DFT results

PbMgSSe (No. 25) by DFT-LDA → electron effective mass 0.40 electron masses
Si11GeN16 (P1), -1% uniaxial strain along [001] by r2SCAN meta-GGA → volume 11 Å³ per atom
VWO5 (Pmn21), +1.2% biaxial strain in the (001) plane by DFT (PBEsol) → density of states within about 0.4 eV of the Fermi level 0.235 states/eV per atom, spin polarisation near the Fermi level 66.75 %, largest spin moment on one atom 0.693 μB, energy relative to the unstrained cell 2.863 meV/atom, mean in-plane stress, positive in tension 3.312 GPa
ordered InP0.5Sb0.5 (No. 156) by DFT (PBE) → bulk modulus 45 GPa
ordered In0.25Ga0.25Al0.5P (No. 156), +3% biaxial strain in the (0001) plane, other dimensions held by GW (G0W0@PBE) → theoretical band gap 1.6 eV
TaW3S7Se (No. 156), +3% shear strain between [1-100] and [0001] by optB88-vdW → density of states within about 0.4 eV of the Fermi level 0.177 states/eV per atom
WReS2Te2 (No. 187), at 6 GPa by PBE+D3(BJ) → volume 18 Å³ per atom
CdI2-type ferrous bromide (No. 164) by LAK → density of states within about 0.2 eV of the Fermi level 0.797 states/eV per atom, mean Fermi velocity 1.625 10⁵ m/s, spin polarisation near the Fermi level -100 %, largest spin moment on one atom 3.602 μB; vs experiment: ordered moment = 4.2 μB (for Fe, 4.2 K)
SnSiS (No. 129) by HSE06 hybrid DFT → theoretical band gap 0.0 eV
2H-tungsten disulphide (No. 194) by DFT (PBE) → theoretical smallest direct gap 1.802 eV; vs experiment: smallest direct gap = 2.0 eV (300 K, A exciton transition energy, exciton binding not added)
RuFe3N (No. 5) by DFT (PBE) → density of states within about 0.2 eV of the Fermi level 0.892 states/eV per atom, spin polarisation near the Fermi level -28.69 %, largest spin moment on one atom 2.306 μB
ZrPtS2Se2, 2D form, +3% uniaxial strain in its plane, at right angles to a shortest lattice vector by DFT (PBE) → transverse strain in the plane -0.490 %
Li2VNbSe6 (No. 83), on the lattice of Li2TaNbSe6 by DFT (PBE) → magnetic moment 0.0 μB per atom
ordered AlSb0.75P0.25 (No. 38), Imm2 order by DFT (PBEsol) → density 3.891 g/cm³, mean distance to the nearest neighbour 2.528 Å, lattice constant a 4.232 Å, lattice constant b 8.481 Å, lattice constant c 11.99 Å
IrCoGeSi (P21) by r2SCAN meta-GGA → lattice constant a 4.592 Å, lattice constant b 4.723 Å, lattice constant c 4.757 Å, density 11.33 g/cm³, mean distance to the nearest neighbour 2.321 Å, β of the conventional cell 91.25 °
Tl2InI3 (No. 65), at 4.5 GPa by LAK → theoretical smallest direct gap 1.177 eV
HgPbSe2 (No. 123) by r2SCAN meta-GGA (remark: doubtful: it includes the strain energy of another functional's geometry) → formation energy -0.4 eV per atom
ordered In0.75Al0.25Sb0.75As0.25 (No. 6), +1.2% uniaxial strain along [010] by DFT (PBE) → longest distance from As to its first shell of neighbours 2.739 Å, mean transverse strain -0.316 %
LaMn2Ge2 (I4/mmm) by DFT (PBEsol) → magnetic moment 0.8 μB per atom; vs experiment: saturation moment per atom = 0.6 μB (ThCr2Si2 type, powder, 4.2 K, at 20 kOe, Faraday method)
TaCoAl10 (No. 148), -0.8% biaxial strain in the (0001) plane by DFT (PBEsol) → lattice constant a 4.870 Å, lattice constant c 26.25 Å, density 4.709 g/cm³, mean distance to the nearest neighbour 2.676 Å, shortest distance from Ta to its first shell of neighbours 2.769 Å, longest distance from Ta to its first shell of neighbours 2.812 Å
cubic cadmium(II) sulfide (No. 216) by DFT (PBE) → bulk modulus 53 GPa; vs experiment: CdS (hexagonal, P63mc): bulk modulus = 59 GPa (293 K, polycrystal average from single-crystal data)
Ge2HfZrO6 (I4mm), at 6 GPa by DFT (PBEsol) → volume 13 Å³ per atom
ordered Hg0.5Zn0.5S (No. 156), +1% biaxial strain in the (10-10) plane by PBE+D3(BJ) → lowest optical phonon at the zone centre (negative if imaginary) 25.83 cm⁻¹
AgMnNbO4 (P4122) by PBE+U → magnetic moment 0.0 μB per atom